First-principles data

crystal  symmetry  case  theory  electronic density of states near the Fermi level (within about 0.4 eV) [states/eV per atom]
Zr6AlTe2  P31m  Se substituting for Te, 1 in 6  DFT-PBEsol  0.741
ZnCo₂Y₆  No. 71  substitutional Ta impurity at the Y site (13-fold site), 1 out of 24  HSE12  0.595
PdMg₂Sr  No. 63  -  HSEsol  0.472
Co₃Sc₂Si  No. 194  substitutional Ge impurity at the Si site, 1 out of 6  HSEsol  0.404